Simulation summary

amorphous-phase InGaZnO₄, In atom (bonded to 5 O; 3.10 Å from the defect) at an O vacancy holding one H (charge -1; as H on metal; the missing O was bonded to 3 In; nearest metals In at 1.9 Å, In at 2.0 Å, In at 2.2 Å, Zn at 3.0 Å and In at 3.1 Å) by LAK on r2SCAN geometries (remark: such values missed their lab check, which had only other elements; a learned potential made the glass; it may ionize in a larger cell; metals trap two of the electrons, and in HSE06 such forms are almost never as stable as charge +1) → quadrupole coupling C_Q of ¹¹⁵In 268 MHz
amorphous mixed oxide of indium, gallium and zinc in the atomic proportions 2:1:1, In atom (bonded to 5 O at 2.03 to 2.22 Å), defect-free, quenched sample 1 by HSE06 on r2SCAN geometries (remark: such values missed their lab check, which had only other elements; a learned potential made the glass) → quadrupole coupling C_Q of ¹¹⁵In -211 MHz